First-principles data

crystal & space group & system & theory & volume [Å³ per atom] \\
\hline
monoclinic SnPtS$_2$SeTe & Pm, No. 6 & 1 + 1 superlattice & DFT-PBEsol & 22.5 \\